trigonal Ta$_{10}$Ge$_7$ [P$\bar{3}$1m] / r2SCAN+rVV10+SOC / calculated energy gap 0.00 eV
Heusler ScNi$_2$Al(1 1 0), 6.3 Å thick film / HSE / calculated energy gap 0.00 eV
orthorhombic Nb$_4$W$_2$Si$_3$Ge [Amm2] / rev-vdW-DF2 / calculated energy gap 0.00 eV
monoclinic Mg$_2$Pd$_2$In$_3$(1 0 0) [C2/m], 4.6 Å thick film / r²SCAN / electron work function 3.91 eV
monoclinic Ir$_3$Ni$_5$Si$_8$ [Cm] / r²SCAN / unit-cell parameter a 11.70 angstrom / cell parameter along the b axis 6.724 angstrom / cell parameter along the c axis 5.243 angstrom
SiGe [P1], neutral Si-on-Ge antisite (site 4 of 7), 28-atom cell / HSE / calculated largest eigenvalue gap in the neighborhood of the Fermi level 1.081 eV / calculated E$_{LUMO}$ − E$_{HOMO}$ 1.081 eV [observed: Si0.5Ge0.5 (alloy, amorphous): optical gap = 1.45 eV (film, hydrogenated a-Si,Ge:H, about 50 at.% Ge, glow discharge, Tauc plot)]
rhombohedral Y$_4$Ir$_2$Pd(10$\bar{1}$1) [R$\bar{3}$m], 8.2 Å thick film / rMS-RPBEl (remark: doubtful: it includes the strain energy of another functional's geometry) / E$_{surf}$ 1.32 J/m^2
orthorhombic GaAl$_3$SbPAs$_2$ [Amm2] / GGA-PBEsol / volume per atom 23.6 Å³ per atom
trigonal Co$_2$BiO$_6$ [P$\bar{3}$1m] / GGA-PBEsol (remark: without LO-TO splitting) / highest Γ-point phonon frequency 632 cm⁻¹
AuSn [Pnma], (001) surface, 5.6 Å film / HSE / average DOS within approximately ±0.4 eV of the Fermi level 0.436 states/eV per atom
orthorhombic ordered InP$_{0.5}$As$_{0.5}$(1 0 0) [Pca2$_1$], 10.9 Å thick film / HSE / IP 5.32 eV
hexagonal GdNiAl(10$\bar{1}$0) [P$\bar{6}$2m], 5.9 Å thick film / r²SCAN / net magnetization 2.47 μB/atom
K2NiF4-type Sr$_2$MoO$_4$ / rSCAN / average DOS within approximately ±0.4 eV of the Fermi level 0.355 states/eV per atom
cubic V$_4$Mn$_3$Mo [Im$\bar{3}$m] / r²SCAN (remark: doubtful) / volume per atom 13.6 Å³ per atom
Ba3InSb2O9 [P-3m1] / SCAN / average DOS within approximately ±0.4 eV of the Fermi level 0.054 states/eV per atom
Ni2Sn3 [R-3c], (0001) surface, 10.9 Å film / HSEsol (remark: doubtful: it includes the strain energy of another functional's geometry) / E$_{surf}$ 1.61 J/m^2
rhombohedral Ge$_5$S$_2$Se$_2$Te(11$\bar{2}$0) [R3m], 5.9 Å thick film / r²SCAN / E$_{surf}$ 0.31 J/m^2
monoclinic RbAgHgSe$_2$(0 1 0) [C2/m], 4.4 Å thick film / r²SCAN / ⟨d$_{NN}$⟩ 2.651 angstrom / extent of the slab's atomic coordinates along the surface normal 4.785 angstrom / minimum interatomic distance 2.460 angstrom
orthorhombic SrMn$_2$SiGe [Cmcm] / HSE03 / average DOS within approximately ±0.4 eV of the Fermi level 0.312 states/eV per atom / spin polarisation in the vicinity of the Fermi level -3.30 % / largest on-site spin moment 4.178 μ_B
tetragonal STO [I4/mcm], calcium on the titanium site (Ca$_{Ti}$), 1/8 substitution / LDA+U (remark: doubtful: the moment doesn't fit the electron count, so bands are partly filled on this k-mesh) / M$_{tot}$ per cell 1.075 μ_B / largest on-site spin moment 0.108 μ_B
trigonal Rh$_2$Au$_3$Zn$_4$ [P$\bar{3}$m1], neutral gold vacancy (V$_{Au}$) (next to 3 Au, 4 Rh and 7 Zn), 36 atoms per supercell, pure elements as reference / GGA-PBEsol / defect formation energy 0.76 eV
tetragonal Pt$_4$Pd$_3$Sb(1 0 0) [I4/mmm], 7.9 Å thick film / HSE12s / electron work function 5.14 eV
Cs2Na2LiBr5 [C2/m] / HSE / volume per atom 34.4 Å³ per atom
InGaAs2 [Pmc21], (010) surface, 14.4 Å film / r2SCAN+D3(BJ) / electron affinity 4.06 eV
Sc6Zn5Si [Cmmm] / r²SCAN / unit-cell parameter a 4.689 angstrom / cell parameter along the b axis 14.12 angstrom / cell parameter along the c axis 6.614 angstrom / density ρ 4.737 g/cm3 / ⟨d$_{NN}$⟩ 2.822 angstrom / average distance between Zn and its 8 nearest neighbours 2.878 angstrom
rhombohedral Cs$_3$GaF$_6$ [R$\bar{3}$] / DFT-LDA (remark: doubtful: it includes the strain energy of another functional's geometry) / formation energy per atom -2.97 eV atom⁻¹
monoclinic InAl$_3$P$_2$As$_2$(0 1 0) [Cm], 6.0 Å thick film / GGA-PBEsol / calculated energy gap 0.41 eV
TaNbCrRu [P4mm], (110) surface, 10.9 Å film / MS-PBEl (remark: doubtful: it includes the strain energy of another functional's geometry) / E$_{surf}$ 2.95 J/m^2
monoclinic GaAl$_4$P$_4$As(0 1 0) [Cm], 7.8 Å thick film / GGA-PBEsol / E$_{surf}$ 0.91 J/m^2
orthorhombic TiPdSi [Pnma] / SCAN+rVV10 / calculated energy gap 0.00 eV
La2Cu3Si [P63/mmc], neutral Si vacancy, 36-atom cell / GGA-PBEsol / average DOS within approximately ±0.4 eV of the Fermi level 0.488 states/eV per atom
Mo3Re2S7Te3 [Cm], sheet, 1 layer / HSE06+D3(BJ) / calculated energy gap 0.75 eV